Computed values

When Fe13Ir3 (P4/mmm) is calculated with r2SCAN, the maximum atomic magnetic moment μ_max is 2.99 μ_B, the magnetization is 2.27 T, the modulus of the electron spin polarization P(E_F) is 19 % and the energy by which FM order is favored over the best competing order is 111 meV per magnetic atom.

We ran SCAN on trigonal Al2 Os1 Ru2 Ti1 (P-3m1) and found that its formation energy from the elements is -0.8 eV/atom.